First-principles data

At the r²SCAN level, Ni1 Ru1 Sn4 [I4/mcm, No. 140] shows an unsigned quadrupole coupling constant (QCC) of Ru of 31.4 MHz, a highest pure quadrupole resonance frequency of ruthenium of 9.43 MHz, a V$_{zz}$ at the Sn nucleus of -9.22 ×10²¹ V/m² and a Sn quadrupolar asymmetry parameter η$_Q$ of 0.76.
According to r²SCAN, Ni12 P7 U2 [P$\bar{6}$, No. 174] has a U spin moment magnitude (with SOC) of 1.86 μ_B.